With r²SCAN+rVV10, we obtain for hydroxylated monoclinic ZrO2(-111), with 4.5 bridging OH per nm², after adsorbing 6.0 HF per nm² (1.33 nm² cell) (remark: a rebuilt layer, which a real surface needn't reach; from a provisional projection) an avg. ICOHP(O–Zr) before modification (intact back bonds, lifted surface O bound to 2 added H) of -3.46 eV and a post-modification average ICOHP of the intact back-bonds to Zr from a raised surface O coordinated to 2 added H of -2.69 eV.